Calculated properties

(CH3)3CNH2* → CH3C(CH2)(CH3)NH2* + H* on Ru(0001) precovered with 2.9 tmm nm⁻², 1.02 nm² cell, tmm: trimethylenemethane by optB88-vdW//rev-vdW-DF2 (remark: the same calculation in rev-vdW-DF2 missed its lab check on clean surfaces' barriers) -> energy barrier for the surface reaction from the adsorbed initial state 1.16 eV, ETS − E(gas-phase reactant) 0.64 eV